First-principles data

| crystal | symmetry | functional | result |
|---|---|---|---|
| SbCl4F | I-4, no. 82 | r2SCAN+rVV10 | Sb–F nearest-neighbor distance 2.10 Å; Sb–Cl nearest-neighbor distance 2.30 Å |
| HfLa2O5 | Cmcm, no. 63 | r2SCAN | Hf–O nearest-neighbor distance 2.03 Å; La–O nearest-neighbor distance 2.33 Å |
| AlGa3Rh4La2 | P-4m2, no. 115 | r2SCAN | Rh–Ga nearest-neighbor distance 2.48 Å; Rh–Al nearest-neighbor distance 2.51 Å; La–Rh nearest-neighbor distance 3.24 Å |
| Pd3TaRb2S6 | Fmmm, no. 69 | r2SCAN | Pd–S nearest-neighbor distance 2.35 Å; Ta–S nearest-neighbor distance 2.47 Å; Rb–S nearest-neighbor distance 3.25 Å |
| FeCaKBr5 | C2/c, no. 15 | r2SCAN+U+rVV10 | Fe–Br nearest-neighbor distance 2.46 Å; Ca–Br nearest-neighbor distance 2.78 Å; K–Br nearest-neighbor distance 3.20 Å |
| RhCoBa2O6 | I4/mmm, no. 139 | r2SCAN+U | Co–O nearest-neighbor distance 1.90 Å; Rh–O nearest-neighbor distance 1.96 Å; Ba–O nearest-neighbor distance 2.81 Å |
| Cd3K2F8 | C2/m, no. 12 | r2SCAN | Cd–F nearest-neighbor distance 2.21 Å; K–F nearest-neighbor distance 2.60 Å |
| Ru3NiCr | P21/m, no. 11 | r2SCAN | Ni–Ru nearest-neighbor distance 2.54 Å; shortest Ru–Ru distance 2.57 Å; Cr–Ru nearest-neighbor distance 2.58 Å |